First-principles data

O vacancy occupied by a single H atom in a-InGaZnO4, charge 0, with H bonded to Ga at 1.59 Å, Zn at 1.84 Å, and 2.50 Å from the nearest O by DFT-r2SCAN (remark: a learned potential made the glass) -> net Bader charge of H -0.45 e